{"compound": "c-elemental silicon", "system": "S–S defect pair (SSi–SSi), charge +1, spin 1/2, about D3d symmetry, nucleus: Si with 4 Si at 2.35 to 2.36 Å, 4.51 Å from the atom with the most spin, mean of 6 alike", "method": "r2SCAN on HSE06 geometries", "remark": "probably depends on the cell's size; sensitive to the k-mesh", "atomic spin population (Voronoi partitioning) [electrons]": 0.001}